Relaxed structures from a DFT study of Ga on In's site next to interstitial O in In2O3 (Ia-3)

They can include metastable forms, forms that only their symmetry keeps from distorting, and reference structures, such as a clean host or a free molecule. Many lattices were held, and may come from another functional. Learned potentials proposed many of the starting structures, and made any amorphous part.

A supercell with the defect (1 Ga, 31 In and 49 O atoms, charge +1, net moment 1 μB), relaxed in r2SCAN:
81
Lattice="0 10.157 0 0 0 -10.157 -10.157 0 0" pbc="T T T"
In -7.6 2.903 -10.152
In -5.056 5.09 -10.133
In -10.134 0.14 -10.024
Ga -7.401 7.849 -9.931
O -6.51 1.332 -9.184
O -3.642 3.741 -9.183
O -8.59 6.468 -9.16
O -1.381 8.852 -9.2
O -8.703 9.135 -8.891
O -1.003 1.485 -8.782
O -9.183 3.674 -8.83
O -1.288 6.073 -8.763
O -4.06 6.516 -8.803
O -6.056 8.652 -8.823
O -3.748 0.954 -8.74
O -6.4 4.101 -8.717
In -5.065 2.537 -7.953
In -10.108 7.637 -7.988
In -2.207 0.003 -7.607
In -7.941 5.074 -7.609
In -2.861 5.088 -7.626
In -7.272 10.144 -7.628
In -10.15 2.557 -7.266
In -5.075 7.587 -7.254
O -8.823 0.938 -6.531
O -1.342 4.106 -6.524
O -6.419 6.038 -6.472
O -3.752 9.184 -6.512
O -6.047 1.412 -6.423
O -4.107 3.656 -6.415
O -9.189 6.509 -6.426
O -0.951 8.731 -6.437
O -8.722 3.72 -6.065
O -1.419 1.339 -6.043
O -3.672 6.408 -6.043
O -6.518 8.813 -6.049
In -5.071 0 -5.081
In -0.001 0.002 -5.079
In -7.601 2.199 -5.096
In -2.549 2.876 -5.086
In -0.006 5.04 -5.116
In -5.084 5.071 -5.061
In -7.618 7.269 -5.069
In -2.58 7.967 -5.105
O -1.506 6.353 -4.194
O -3.649 1.336 -4.106
O -6.516 3.742 -4.098
O -8.736 8.804 -4.023
O -6.388 0.978 -3.654
O -9.171 1.425 -3.747
O -0.975 3.641 -3.749
O -3.746 4.105 -3.651
O -8.835 6.003 -3.707
O -6.074 6.504 -3.683
O -4.145 8.731 -3.718
O -1.378 9.175 -3.699
In -0.109 7.51 -3.089
In -5.075 2.561 -2.879
In -7.906 0.064 -2.56
In -7.281 5.111 -2.511
In -2.219 5.054 -2.532
In -2.888 10.156 -2.535
In -0.01 2.544 -2.205
In -5.115 7.634 -2.151
O -1.329 0.955 -1.406
O -8.809 4.118 -1.425
O -3.741 6.06 -1.42
O -0.98 6.51 -1.403
O -9.562 8.83 -1.439
O -4.131 1.424 -1.343
O -6.044 3.692 -1.335
O -6.579 9.146 -1.305
O -8.793 7.744 -1.196
O -8.722 1.334 -0.979
O -1.412 3.741 -0.966
O -3.691 8.83 -0.953
O -6.483 6.488 -0.83
In -5.111 0.005 -0.003
In -2.561 2.206 -0.016
In -10.123 5.115 -0.023
In -2.52 7.297 -0.015

A supercell with the defect (1 Ga, 31 In and 49 O atoms, charge +1, net moment 1 μB), relaxed in HSE06:
81
Lattice="0 10.157 0 0 0 -10.157 -10.157 0 0" pbc="T T T"
In -7.597 2.897 -10.15
In -5.054 5.09 -10.131
In -10.136 0.147 -10.013
Ga -7.396 7.829 -9.914
O -6.509 1.328 -9.177
O -3.641 3.742 -9.177
O -8.593 6.467 -9.15
O -1.381 8.852 -9.19
O -8.712 9.138 -8.879
O -1.007 1.489 -8.781
O -9.172 3.675 -8.833
O -1.286 6.075 -8.772
O -4.058 6.516 -8.801
O -6.067 8.646 -8.822
O -3.748 0.959 -8.741
O -6.396 4.094 -8.714
In -10.11 7.635 -7.982
In -5.063 2.537 -7.95
In -2.209 0.003 -7.607
In -7.936 5.078 -7.61
In -2.86 5.088 -7.627
In -7.275 10.144 -7.625
In -10.148 2.56 -7.269
In -5.077 7.586 -7.253
O -8.823 0.947 -6.529
O -1.339 4.102 -6.528
O -6.418 6.045 -6.464
O -3.754 9.179 -6.513
O -6.05 1.41 -6.424
O -4.098 3.655 -6.413
O -9.183 6.512 -6.42
O -0.956 8.735 -6.435
O -1.418 1.339 -6.05
O -8.72 3.723 -6.073
O -3.675 6.408 -6.05
O -6.519 8.815 -6.05
In -5.067 0.002 -5.082
In -0.003 0.005 -5.081
In -7.598 2.206 -5.101
In -2.546 2.873 -5.086
In -0.004 5.037 -5.121
In -5.083 5.07 -5.06
In -7.619 7.272 -5.063
In -2.585 7.966 -5.109
O -1.507 6.35 -4.203
O -3.644 1.335 -4.1
O -6.513 3.743 -4.094
O -8.742 8.808 -4.009
O -0.979 3.639 -3.751
O -6.38 0.993 -3.663
O -9.162 1.426 -3.75
O -3.746 4.101 -3.651
O -8.839 6.006 -3.71
O -6.081 6.501 -3.675
O -4.142 8.733 -3.719
O -1.381 9.168 -3.706
In -0.12 7.503 -3.105
In -5.069 2.564 -2.877
In -7.886 0.075 -2.573
In -7.284 5.105 -2.512
In -2.22 5.054 -2.533
In -2.887 10.155 -2.534
In -0.01 2.539 -2.208
In -5.116 7.634 -2.149
O -1.329 0.961 -1.401
O -8.809 4.106 -1.424
O -3.74 6.064 -1.416
O -0.981 6.503 -1.411
O -9.598 8.792 -1.41
O -4.126 1.425 -1.342
O -6.05 3.696 -1.333
O -6.572 9.152 -1.313
O -8.793 7.778 -1.204
O -8.721 1.319 -0.986
O -1.411 3.738 -0.976
O -3.693 8.83 -0.958
O -6.478 6.489 -0.826
In -5.113 0.006 -0.005
In -2.561 2.209 -0.015
In -10.124 5.107 -0.024
In -2.518 7.297 -0.016

A supercell with the defect (1 Ga, 31 In and 49 O atoms, charge +1, net moment 1 μB), relaxed in PBEsol:
81
Lattice="0 10.157 0 0 0 -10.157 -10.157 0 0" pbc="T T T"
In -7.6 2.905 -10.15
In -5.055 5.088 -10.132
In -10.132 0.131 -10.033
Ga -7.402 7.854 -9.939
O -6.507 1.334 -9.18
O -3.642 3.741 -9.179
O -8.591 6.467 -9.153
O -1.381 8.85 -9.2
O -8.708 9.138 -8.882
O -1.002 1.481 -8.786
O -9.18 3.68 -8.828
O -1.29 6.076 -8.767
O -4.062 6.516 -8.803
O -6.062 8.654 -8.825
O -3.745 0.957 -8.744
O -6.399 4.099 -8.715
In -5.063 2.536 -7.952
In -10.109 7.639 -7.99
In -2.205 0.003 -7.609
In -7.941 5.071 -7.606
In -2.862 5.089 -7.626
In -7.274 10.145 -7.627
In -10.149 2.556 -7.269
In -5.078 7.588 -7.255
O -8.822 0.946 -6.526
O -1.342 4.103 -6.524
O -6.42 6.041 -6.468
O -3.753 9.184 -6.513
O -6.049 1.41 -6.422
O -4.103 3.659 -6.416
O -9.188 6.506 -6.429
O -0.954 8.733 -6.44
O -8.723 3.722 -6.064
O -6.516 8.814 -6.052
O -1.418 1.34 -6.048
O -3.674 6.409 -6.047
In -5.073 0 -5.08
In -0.002 0.003 -5.081
In -7.603 2.199 -5.092
In -2.549 2.876 -5.086
In -0.008 5.042 -5.116
In -5.085 5.07 -5.06
In -7.619 7.27 -5.07
In -2.581 7.969 -5.107
O -1.506 6.354 -4.196
O -3.653 1.337 -4.103
O -6.516 3.742 -4.093
O -8.74 8.806 -4.035
O -6.393 0.979 -3.654
O -9.172 1.423 -3.744
O -0.978 3.643 -3.748
O -3.746 4.103 -3.653
O -8.835 6.009 -3.709
O -6.075 6.504 -3.684
O -4.143 8.733 -3.719
O -1.38 9.174 -3.704
In -0.109 7.514 -3.082
In -5.077 2.561 -2.878
In -7.912 0.057 -2.558
In -2.889 -0.001 -2.535
In -7.28 5.114 -2.509
In -2.219 5.054 -2.532
In -0.008 2.546 -2.203
In -5.115 7.636 -2.152
O -9.529 8.827 -1.452
O -1.328 0.957 -1.406
O -8.809 4.12 -1.422
O -3.743 6.062 -1.418
O -0.99 6.507 -1.404
O -4.127 1.424 -1.344
O -6.047 3.695 -1.334
O -6.57 9.147 -1.309
O -8.797 7.711 -1.166
O -8.723 1.339 -0.979
O -1.409 3.741 -0.969
O -3.691 8.83 -0.956
O -6.478 6.485 -0.831
In -5.111 0.007 -0.005
In -2.557 2.205 -0.017
In -10.121 5.121 -0.025
In -2.523 7.295 -0.015

A supercell with the defect (1 Ga, 31 In and 49 O atoms, charge +1, net moment 1 μB), relaxed in RPBE:
81
Lattice="0 10.157 0 0 0 -10.157 -10.157 0 0" pbc="T T T"
In -7.598 2.909 -10.15
In -5.05 5.088 -10.132
In -10.123 0.142 -10.023
Ga -7.401 7.853 -9.937
O -6.519 1.331 -9.181
O -3.629 3.746 -9.182
O -8.584 6.459 -9.156
O -1.386 8.859 -9.205
O -8.705 9.137 -8.878
O -1.004 1.497 -8.788
O -9.185 3.667 -8.834
O -1.283 6.073 -8.755
O -4.064 6.529 -8.81
O -6.049 8.651 -8.826
O -3.752 0.952 -8.734
O -6.391 4.105 -8.704
In -5.061 2.537 -7.952
In -10.107 7.642 -7.99
In -2.205 0.002 -7.61
In -7.944 5.068 -7.605
In -2.86 5.092 -7.627
In -7.269 10.145 -7.624
In -10.148 2.554 -7.265
In -5.078 7.587 -7.252
O -8.83 0.936 -6.541
O -1.337 4.105 -6.535
O -6.416 6.036 -6.479
O -3.759 9.188 -6.525
O -6.043 1.421 -6.414
O -4.108 3.65 -6.41
O -9.194 6.516 -6.422
O -0.951 8.72 -6.433
O -8.711 3.723 -6.059
O -1.429 1.333 -6.043
O -3.665 6.402 -6.044
O -6.526 8.819 -6.045
In -5.07 -0.001 -5.079
In -0.001 0.002 -5.081
In -7.601 2.194 -5.089
In -2.55 2.876 -5.086
In -0.008 5.037 -5.116
In -5.086 5.07 -5.058
In -7.619 7.267 -5.07
In -2.582 7.97 -5.108
O -1.52 6.342 -4.204
O -3.641 1.331 -4.105
O -6.529 3.747 -4.093
O -8.73 8.809 -4.041
O -0.974 3.63 -3.753
O -9.175 1.432 -3.75
O -8.839 5.997 -3.701
O -6.069 6.515 -3.691
O -4.146 8.72 -3.724
O -1.377 9.179 -3.696
O -6.385 0.969 -3.639
O -3.752 4.106 -3.642
In -0.112 7.51 -3.095
In -5.078 2.56 -2.879
In -7.916 0.052 -2.557
In -7.277 5.118 -2.505
In -2.218 5.052 -2.532
In -2.886 10.156 -2.533
In -0.007 2.545 -2.201
In -5.116 7.639 -2.15
O -9.557 8.834 -1.451
O -1.319 0.952 -1.414
O -8.814 4.123 -1.433
O -3.748 6.061 -1.431
O -0.989 6.517 -1.402
O -4.133 1.432 -1.339
O -6.039 3.684 -1.327
O -6.571 9.144 -1.31
O -8.806 7.709 -1.188
O -8.707 1.335 -0.975
O -1.417 3.747 -0.961
O -3.681 8.838 -0.951
O -6.488 6.474 -0.833
In -5.113 0.009 -0.004
In -2.559 2.204 -0.019
In -10.12 5.122 -0.024
In -2.519 7.299 -0.015
